Li4CePu3S8 (R-3m) by r2SCAN meta-GGA => electron band mass 14.00 m0